First-principles data

When substitutional Sb on the O site in monoclinic AgCNO (space group P21/m, no. 11) (1 out of 8) is calculated with rVV10 (remark: doubtful: the cell isn't fully relaxed), the net spin moment of the cell is 1 μB and the largest spin moment on one atom is 0.118 μB.
When Bi substituting for Mo in 3R-MoS2 (space group R3m) (1 in 12) is calculated with DFT-r2SCAN, the net spin moment of the cell is 1 μB and the largest spin moment on one atom is 0.220 μB.
When substitutional Te on the Br site in monoclinic Ba2Br2CN2 (space group C2/m, no. 12) (1 out of 8) is calculated with r2SCAN+D3(BJ)-ATM, the net spin moment of the cell is 1 μB and the largest spin moment on one atom is 0.641 μB.
When substitutional Te on the B site in cubic AgBC4N4 (space group P-43m, no. 215) (1 out of 4) is calculated with AM05, the net spin moment of the cell is 1 μB and the largest spin moment on one atom is 0.405 μB.
When a neutral vacancy on the In sublattice in cubic intermetallic GdCu4In (space group F-43m, no. 216) (24-site supercell) is calculated with DFT-PBEsol (remark: doubtful), the net spin moment of the cell is 28.87 μB and the largest spin moment on one atom is 6.828 μB.
We ran r2SCAN+rVV10 on a neutral vacancy on the As sublattice (site 2 of 2) in tetragonal As2O8ScY (space group I-4m2, no. 119) (36-site supercell) and found that its net spin moment of the cell is 1 μB and its largest spin moment on one atom is 0.230 μB.
We ran r2SCAN+rVV10 on substitutional Y on the Ti site in ilmenite NiO3Ti (1 out of 8) (remark: not the ground state) and found that its net spin moment of the cell is 15 μB and its largest spin moment on one atom is 1.641 μB.
When substitutional Re on the Hg site in zinc-blende HgSe (1 out of 16) is calculated with SCAN+rVV10 (remark: doubtful: the moment doesn't fit the electron count, so bands are partly filled on this k-mesh), the net spin moment of the cell is 0.745 μB and the largest spin moment on one atom is 0.222 μB.
We ran r2SCAN+rVV10 on substitutional Re on the Ca site in triclinic CaGe2O5 (1 out of 4) and found that its net spin moment of the cell is 3.074 μB and its largest spin moment on one atom is 1.790 μB.
When substitutional Al on the Si site in monoclinic CaO4SiSr (space group P21/m, no. 11) (1 out of 4) is calculated with DFT-r2SCAN, the net spin moment of the cell is 1 μB and the largest spin moment on one atom is 0.611 μB.
We ran optB88-vdW on substitutional Ta on the Ti site (site 3 of 3) in Na2Ti3O7-type Li2O7Ti3 (1 out of 12) (remark: doubtful) and found that its net spin moment of the cell is 0.334 μB and its largest spin moment on one atom is 0.076 μB.
When substitutional Re on the Ge site in chalcopyrite As2CdGe (1 out of 8) is calculated with LDA+SOC (remark: doubtful), the net spin moment of the cell is 0.072 μB and the largest spin moment on one atom is 0.010 μB.
We ran r2SCAN+D3(BJ) on substitutional Ir on the Si site in orthorhombic Se2Si (1 out of 12) and found that its net spin moment of the cell is 1 μB and its largest spin moment on one atom is 0.433 μB.
We ran DFT-PBEsol on a neutral vacancy on the As sublattice (site 6 of 6) in orthorhombic As6Ga5In2Sb (space group Imm2, no. 44) (28-site supercell) (remark: doubtful) and found that its net spin moment of the cell is 0.359 μB and its largest spin moment on one atom is 0.033 μB.
We ran DFT (LDA) on neutral interstitial H in triclinic cesium tin gallium fluoride CsSnGaF6 (space group P1, no. 1) (27-site supercell) and found that its net spin moment of the cell is 1 μB and its largest spin moment on one atom is 0.405 μB.
We ran DFT-PBEsol on substitutional Gd on the Y site in fergusonite NbO4Y (space group C2/c, no. 15) (1 out of 4) and found that its net spin moment of the cell is 7 μB and its largest spin moment on one atom is 6.870 μB.